## Ru(tmm)(CO)3 adsorbed on Ru(10-15) precovered with 8.9 O per nm², 1.69 nm² cell, tmm: trimethylenemethane
rev-vdW-DF2 results
remark: this method missed its lab check on clean surfaces; the layer rearranges into a higher form than its reference, and a lower one may exist; an adsorbed state may be short-lived; it may split as it lands; the layer has a lower arrangement that the search missed; the search may have missed a lower arrangement of the layer
change in adsorption energy from the clean surface (positive if weaker): 1.86 eV

## BH3 adsorbate on Ir(111) with a preadsorbed Me-amd density of 2.5 nm⁻², 1.61 nm² cell, Me-amd: N,N'-dimethylacetamidinate
RPBE//rev-vdW-DF2 results
remark: the same calculation in rev-vdW-DF2 missed its lab check on clean surfaces; the clean surface's cell may differ in width
change in adsorption energy from the clean surface (positive if weaker): 0.12 eV

## atomic H adsorbed on Mo(321) precovered with 1.8 acac per nm², 1.67 nm² cell, acac: acetylacetonate
rev-vdW-DF2 results
remark: this method missed its lab check on clean surfaces; the layer has a lower arrangement that the search missed; the clean surface's cell may differ in width
change in adsorption energy from the clean surface (positive if weaker): -0.17 eV